Computed values

## SnZn₂GeO₆ (space group R3, rhombohedral)
rev-vdW-DF2 results
hole mass (harmonic mean over directions): 2.331 m_e

## GaInAsSb (space group Cc, monoclinic)
DFT-LDA results
volume: 27.6 Å³ per atom

## Al₅PtCo₄ (space group P4/mmm, tetragonal), under +2.25% shear between [110] and [001]
MS2 results
density of states within about 0.2 eV of the Fermi level: 0.252 states/eV per atom

## Al₃NiTa₂ (space group P6₃/mmc, hexagonal), pressurized to 20 GPa
DFT-LDA results
volume: 13.0 Å³ per atom

## CSi₇ (space group R3m, rhombohedral)
r2SCAN meta-GGA results
density of states within about 0.2 eV of the Fermi level: 0.039 states/eV per atom

## GaZn₃Ni₃ (space group R3̄m, rhombohedral)
HISS results
lowest optical phonon at the zone centre (negative if imaginary): 89.91 cm⁻¹

## Ir₂Nb₂Sr (space group I4/mmm, tetragonal)
HSE06 hybrid DFT results
formation energy: -0.48 eV per atom

## RbGeSbBr6 (space group P312)
r2SCAN meta-GGA results
mean electron effective mass: 0.68 electron masses

## Ru₅Ge (space group P2/m, monoclinic)
r2SCAN meta-GGA results
lowest optical phonon at the zone centre (negative if imaginary): 52.18 cm⁻¹

## GeBi₂Te₄ (space group R3̄m, rhombohedral), uniaxial strain ∥ [11̄00]: -0.75%
rVV10 results
energy relative to the unstrained cell: 0.305 meV/atom
uniaxial stress, positive in tension: -0.382 GPa

## VAlCs₂Te₄ (space group C2, monoclinic)
optPBE-vdW results
formation energy: -0.76 eV per atom

## GaZnMg (space group F4̄3m, cubic)
RPA@r²SCAN results
formation energy: -0.04 eV per atom